First-principles data

| compound | symmetry | theory | energy of formation [eV/atom] |
|---|---|---|---|
| Ba4Pd11Cd2H2 | C2/m | DFT-PBEsol | -0.48 |